Simulation summary

[SevenNet-0 (machine-learned potential)] Fe₈CuNi₃ [P3̄m1]: volume = 11.6 Å³ per atom